Task: estimate the r2SCAN meta-GGA result for an O vacancy near the interface of amorphous Al2O3 on amorphous InGa3Zn2O8 (5.0 Å into the amorphous InGa3Zn2O8 from interface 2, at a site bonded to 2 Ga + 2 Zn) (remark: one site in one model; shallow levels aren't counted; a lower structure may be missing).
Answer: stable charge q between the valence and conduction band edges of a-InGa$_3$Zn$_2$O$_8$ 2 e